First-principles data

amorphous InGaZnO4, O atom (bonded to 1 In and 3 Zn; 2.71 Å from the defect) at an O vacancy holding one H (charge +1; as H on metal; the missing O was bonded to 2 Ga and 1 Zn; nearest metals Zn at 2.2 Å, Ga at 2.2 Å, Ga at 2.4 Å, Zn at 2.8 Å and Ga at 3.2 Å) by LAK on r²SCAN geometries (remark: such values missed their lab check; a learned potential made the glass) => quadrupole coupling C_Q of ¹⁷O -2.76 MHz